First-principles data

amorphous InGaZnO4, In atom (bonded to 6 O; 3.17 Å from the defect) at interstitial H (charge -1; as H on metal; nearest metals Zn at 1.8 Å, In at 1.8 Å, In at 2.6 Å, In at 3.2 Å and Ga at 3.3 Å) by HSE06 on r2SCAN geometries (remark: such values missed their lab check, which had only other elements; a learned potential made the glass; usually not the lowest form at this charge; includes a lasting rearrangement of the glass) -> ¹¹⁵In C_Q 161 MHz
amorphous In-Ga oxide (In:Ga = 3:1), In atom (bonded to 6 O; 2.72 Å from the defect) at an O vacancy holding one H (charge -1; as H on metal; the missing O was bonded to 3 In and 1 Ga; nearest metals In at 2.1 Å, Ga at 2.2 Å, In at 2.5 Å, In at 2.7 Å and In at 3.7 Å) by r2SCAN meta-GGA (remark: such values missed their lab check, which had only other elements; a learned potential made the glass; it may ionize in a larger cell; metals trap two of the electrons, and in HSE06 such forms are almost never as stable as charge +1) -> ¹¹⁵In C_Q 297 MHz, η (EFG) 0.68
a-InGaZnO (In:Ga:Zn = 2:1:1), In atom (with a share of the trapped electrons; neighbours O at 2.17, 2.30, 2.33, 2.36 and 2.43 Å; nearest metal Ga at 2.76 Å; 2.96 Å from the defect) at interstitial H (charge -1; as a hydroxyl; nearest metals Zn at 2.5 Å, Ga at 2.8 Å, In at 2.8 Å, In at 3.0 Å and In at 3.0 Å) by r2SCAN meta-GGA (remark: such values missed their lab check, which had only other elements; a learned potential made the glass; it may ionize in a larger cell; metals trap two of the electrons, and in HSE06 such forms are almost never as stable as charge +1) -> ¹¹⁵In C_Q -240 MHz, η (EFG) 0.42
a-InGaZnO (In:Ga:Zn = 10:1:1), In atom (bonded to 4 O; to 5 O without the defect; 2.66 Å from the defect) at an O vacancy holding one H (charge -1; as H on metal; the missing O was bonded to 2 In and 1 Ga; nearest metals Ga at 2.0 Å, In at 2.7 Å, In at 3.0 Å, In at 3.1 Å and In at 3.4 Å) by HSE06 on r2SCAN geometries (remark: such values missed their lab check, which had only other elements; a learned potential made the glass; it may ionize in a larger cell; metals trap two of the electrons, and in HSE06 such forms are almost never as stable as charge +1; includes a lasting rearrangement of the glass; the sign means little, as η is near 1) -> ¹¹⁵In C_Q -218 MHz